[HSE] Si dangling bond back-bonded to two O atoms and one Si atom near the SiO₂/Si₀.₇₅Ge₀.₂₅(110) interface (Si₀.₇₅Ge₀.₂₅ strained to Si), 1.4 Å into the amorphous SiO2 from interface 1, total charge 0, reaction: Si-H + NH3 → Si-NH2 + H2 (remark: one path at one site in one model; an end point may not be fully relaxed; more than one step, with one saddle converged; not checked against measurements): activation energy for the reverse reaction, Ea,r = 0.79 eV
[GGA-PBEsol] tungsten [Im3̄m, No. 229], step edge parallel to [01̄1] (vicinal tilt toward (100)) between (211) terraces, 1 ML high, unreconstructed (remark: the same calculation in r2SCAN+rVV10 missed its lab check; not converged with the slab's thickness or the k-mesh; depends on the convention for the terraces' area, here their perpendicular projection): step energy per unit length normalized to that of the step along [1̄11] = 2.20
[ωB97X-D3(BJ)] formation of Mo(N(CH₃)₂)F₅ and Al(N(CH₃)₂)2F from MoF₆ and Al(N(CH₃)₂)3 via gas-phase ligand exchange: entropy of reaction at 298 K and 1 bar = 47.5 J/(mol K)
[r²SCAN+rVV10//rev-vdW-DF2] HCHO* → HCO* + H* step on the (111) facet of Ir precovered with 1.9 hfac per nm², 1.61 nm² cell, hfac: hexafluoroacetylacetonate (remark: the same calculation in rev-vdW-DF2 missed its lab check on clean surfaces' barriers; the saddle is mainly another motion than the bond's breaking; the clean surface's cell may differ in width; the clean surface's value is doubtful): ΔEa,app (covered − clean), with gas-phase reference states = 0.01 eV
[GGA-PBEsol] α-cristobalite SiO2(101) with 4.9 single silanols per nm², band of the Hf-O stretch of OH bonded to Hf (mixed with the motion of the slab's own bonds; the highest in wavenumber of 3 such; one mode per cell) at the reacting site before the step Hf-O-H* + InMe3 → Hf-O-InMe2* + CH4 (earlier: HfCl4 binds at O-H and loses Cl as HCl, then H2O replaces the grafted group's Cl with OH, releasing HCl (three times)), 1.6 nm² cell (remark: not checked against measurements; less sure, as it couples to atoms that were held; rough, from few k-points): infrared band strength per cell, summed over the two in-plane axes = 100 km/mol
[GGA-PBEsol] Si₀.₅Ge₀.₅(100)-(2×1) at 1 ML H coverage (one H on each dimer atom), band of the symmetric C-H stretch of CH3 bonded to C (3 modes per cell) at the reacting site after the step Si-H* + Hf(NEtMe)4 → Si-Hf(NEtMe)3* + HNEtMe, 1.2 nm² per periodic cell (remark: one random arrangement of the alloy; the product may have lower forms): intensity-weighted average harmonic wavenumber = 2950 cm^-1
[r²SCAN] near-interface O interstitial in the o-Hf₀.₅Zr₀.₅O₂(100)/a-Al₂O₃ stack, 0.6 Å into the orthorhombic Hf0.5Zr0.5O2 from interface 1, bonded to 1 Al + 1 Hf + 1 O + 1 Zr at charge +2, bonded to 1 Al + 1 Hf + 1 Zr at charge -2 (remark: one site in one model; shallow levels aren't counted; the defect moves or rebonds away from this site): stable charge state (EF at VBM of orthorhombic Hf₀.₅Zr₀.₅O₂) = 2 e, stable charge state with the Fermi level at the CBM of orthorhombic Hf₀.₅Zr₀.₅O₂ = -2 e
[r²SCAN] In-Ga-Zn oxide (amorphous, 2:3:1 metal atomic ratio), O atom (bonded to 1 In, 1 Ga and 1 Zn; 2.56 Å from the defect) at interstitial H (charge +1; as a hydroxyl; nearest metals Zn at 2.5 Å, Ga at 2.6 Å, In at 2.6 Å, In at 2.7 Å and In at 2.7 Å) (remark: not checked against measurements; a learned potential made the glass; without the cell's charged background, about 0.2 eV higher per unit of positive charge; with the core hole its sign may differ): initial-state oxygen 1s core-electron binding energy minus its mean value in the film without defects = -0.46 eV, defect-induced initial-state shift in the O 1s binding energy of the same atom = 0.20 eV
[GGA-PBEsol] otherwise clean Si(001)-2×1, band of the twist of SiH2 bonded to two Ge (one mode per cell) at the reacting site before the step SiH2* → SiH* + H* (bridging neighbouring atoms of two dimers in one row (Ge and Ge)), 2.4 nm² cell: wave number (harmonic) = 542 cm^-1
[HSE] monoclinic hafnia, Ti–Li complex (Ti_{Hf}–Liᵢ), M_tot = 0 μ_B at q = +1, M_tot = 1 μ_B at q = 0: charge-state transition level (+1/0) referenced to the VBM = 3.36 eV, donor ionization energy (+1/0) = 2.36 eV
[PBE0-D3(BJ)//ωB97X-D3(BJ)] protolytic elimination of HCl from AlCl₃ + HBr to form AlBrCl₂ in the gas phase (remark: the same calculation in ωB97M-V missed its lab check on activation energies; the saddle lies below the separated products): H(TS) − H(separated reactants) at 298 K on the singlet (S = 0) surface = -28.4 kJ mol⁻¹
[r²SCAN] one additional Cl atom incorporated in an amorphous Ru₃₇Ta₃₇N₂₆ matrix, in one cell, at the most stable site, with nearby atoms N 2.64, Ta 2.64, Ta 2.66, Ta 2.69, N 2.77, Ta 2.82, N 2.88, N 2.89, N 2.90, Ta 2.92, Ta 3.36 Å away (remark: a learned potential made the glass): Cl Bader charge = -0.71 e, approximate V̄_Cl per atom = 4.4 Å^3, maximum host-atom displacement d_max (found for nitrogen) = 0.28 Å
[ωB97M-V/SMD//B3LYP-D4 with no outer waters] aqueous conversion of [Ti(C3H5O3)(OH)(H2O)3]²⁺ (distorted octahedral, singlet, ligand bound by 1 alcohol O and 1 carboxyl O, protonated at carboxyl O) to [Ti(C3H5O3)(OH)(H2O)4]²⁺ (octahedral, singlet, ligand bound by 1 alcohol O, protonated at carboxyl O), balanced by liquid water; ligand, in any protonation state: L-lactate (remark: not checked against measurements): Gibbs energy change under standard-state conditions at 25 °C = 8.6 kJ mol⁻¹
[one-shot HSE06 on r²SCAN+rVV10 orbitals and geometries] isolated slab with 6 metal-atom layers built from bulk ferroelectric Pca21 ZrO₂ in the (111) orientation, polar c axis, 1×2 cell, 2 OH⁻ on the P+ face, 2 H⁺ on the P− face and 1 Si_Zr per 92 Å², Si in the P+ surface cation layer (remark: the same calculation in r2SCAN+rVV10 missed its lab check; includes a lasting rearrangement of the host): E_seg (vs. middle of the slab, negative = favorable) = -1.773 eV per Si
[r²SCAN] SiC [P63mc], Al on Si's site at the C core of the Frank partial of vacancy type, 4H polytype, Burgers vector 1/4[0001], line along ⟨11-20⟩, fault plane (0001), lowest core structure found, one defect per 12.3 Å of line (remark: not checked against measurements): +1/0 charge-state transition energy at the dislocation core, referenced to the bulk valence band edge = 0.75 eV, 0/-1 charge-state transition energy at the dislocation core, referenced to the bulk valence band edge = 1.03 eV
[r²SCAN-D4/SMD//B3LYP-D4] aqueous-phase Si–O bond scission in the SiO₂ cluster model Si(OSiH₃)(OH)₂-OH by HF in the presence of HCl, reactants plus 3 explicit H2O, preformed etchant complex conc. 1 M, associative mechanism (remark: this method missed its lab check): Δ‡G at 25 °C (greatest increase from the reactants or any preceding local minimum) = 52.4 kJ mol⁻¹, log10 of the per-bond transition state theory rate in s⁻¹ at 25 °C with 1 M preformed etchant complex = 3.6